Computed values

HSE06 + spin-orbit coupling predicts that holes in rhombohedral SnInTe (R-3m) has a Seebeck coefficient at 900 K and a carrier concentration of 1e+18 cm⁻³ of -43 μV/K, a Seebeck coefficient at 900 K and a carrier concentration of 1e+19 cm⁻³ of 222 μV/K and a Seebeck coefficient at 900 K and a carrier concentration of 1e+20 cm⁻³ of 149 μV/K.

r2SCAN gives Sr3La4O9 (Cc) (remark: signs depend on the cell's orientation) a r11 (ionic) of 2.95 pm/V, a r13 (ionic) of -2.08 pm/V, a r33 (ionic) of 1.36 pm/V, a r31 (ionic) of -0.67 pm/V, a r62 (ionic) of -0.46 pm/V and a r21 (ionic) of -0.43 pm/V.

r2SCAN predicts that cubic GaSm3 (Pm-3m) has a free-carrier plasma frequency of 4.0 eV, a r.m.s. band velocity at the Fermi level of 0.38 ×10⁶ m/s, a DOS at EF summed over both spin channels of 1.16 per eV per atom, an electron-phonon coupling strength of 1.53, an electron-phonon coupling parameter for transport of 1.49 and a phonon energy at 50% of the integrated transport EPC strength λtr of 7.0 meV.

r2SCAN+rVV10 gives orthorhombic antimony triselenide a root mean square displacement (RMSD) of Sb along the crystallographic a axis at 298 K of 0.131 Å, a √⟨u_b²⟩ of Sb at 298 K of 0.121 Å, an rms thermal displacement of Sb atoms parallel to c at 298 K of 0.144 Å, a root mean square displacement (RMSD) of Se along the crystallographic a axis at 298 K of 0.124 Å, a √⟨u_b²⟩ of Se at 298 K of 0.114 Å and an rms thermal displacement of Se atoms parallel to c at 298 K of 0.121 Å.

r2SCAN gives monoclinic GaCaLiN2 (P21/c) (T = 300 K) a Λ_median of heat-carrying phonons of 61 nm, a median group velocity of heat-carrying phonons of 4.4 km s⁻¹ and a median lifetime of the phonons responsible for heat conduction of 12 ps.

HSE06 + spin-orbit coupling predicts that electrons in Li2CuAs (P63/mmc) has a max. power factor/τ (T = 300 K) of 1.6 ×10¹⁰ W/(m K² s), a max. power factor/τ (T = 600 K) of 5.4 ×10¹⁰ W/(m K² s) and a max. power factor/τ (T = 900 K) of 11 ×10¹⁰ W/(m K² s).

r2SCAN+rVV10 and HSE06 predicts that triclinic silver(II) hexafluoroantimonate (AgSb2F12) (P-1) has an electronic dielectric constant of 2.29, an ionic dielectric constant of 2.49, a refractive index of 1.51, a birefringence of 0.091, a sub-bandgap reflectance of 0.042 and an αe of 14.7 Å³ per formula unit.

HSE06 + spin-orbit coupling gives holes in hexagonal mercury(II) oxide a Seebeck coefficient at 900 K and a carrier concentration of 1e+18 cm⁻³ of 819 μV/K, a Seebeck coefficient at 900 K and a carrier concentration of 1e+19 cm⁻³ of 621 μV/K, a Seebeck coefficient at 900 K and a carrier concentration of 1e+20 cm⁻³ of 423 μV/K and a Seebeck coefficient at 900 K and a carrier concentration of 1e+21 cm⁻³ of 227 μV/K.